Calculated properties

Calculations on NaNbO3 [P4mm] (+5.4% shear strain between [001] and [110]) with PBEsol yield a calculated band gap of 2.0 eV. Measurements on unstrained NaNbO3 (perovskite, Pbcm) find a band gap of 3.3 eV. With HSE06, we obtain for monoclinic PbGe3SSe3 [Cm, #8] (-1.5% uniaxial strain along [010]) a longest distance from Se to its first shell of neighbours of 3.433 Å and a mean transverse strain of 0.670 %. Calculations on monoclinic WSSe [Pm, #6] (+1.5% uniaxial strain along [001]) with GFN1-xTB (tight binding) (remark: doubtful: it relaxed to a cell whose proportions differ from the given one's by over 8%) yield a mean electron effective mass of 0.76 electron masses. Calculations on tetragonal CrNi8 [I4/mmm, #139] with PBEsol yield a formation energy of 0.0 eV per atom. Calculations on double perovskite Cs2AgAsCl6 [Fm-3m, #225] (on the lattice of Cs2AgSbCl6) with GW (G0W0 from HSE06) yield a calculated band gap of 2.8 eV. Calculations on orthorhombic Nb4W2Si3Ge [Immm, #71] with r²SCAN+SOC yield a density of states within about 0.4 eV of the Fermi level of 0.553 states/eV per atom. Calculations on monoclinic K3MgZn2As3O12 [C2, #5] with r2SCAN (remark: doubtful: it includes the strain energy of another functional's geometry) yield a formation energy of -1.9 eV per atom. With r²SCAN+rVV10, we obtain for monoclinic NiSb2Se6 [C2/m, #12] a mean distance from the Sb site to its 7 nearest neighbours of 2.928 Å. Calculations on Mg2Pb3S3Se2 [Imm2] (at 6 GPa) with HSE06 yield a longest distance from Se to its first shell of neighbours of 2.912 Å and a change in volume of -8.482 %. With r²SCAN+D3(BJ), we obtain for monoclinic AgSbS16F6 [C2/c, #15] (at 2 GPa) (remark: without LO-TO splitting) a highest zone-center phonon frequency of 650 cm⁻¹. With PBEsol+DMFT, we obtain for trigonal Cs2NaVI6 [P-3m1, #164] (+3% shear strain between [1-100] and [0001]) a calculated band gap of 0.3 eV. Calculations on tetragonal RbIF [I4/mmm, #139] with SevenNet-l3i5 (machine-learned potential) yield a formation energy of -1.9 eV per atom.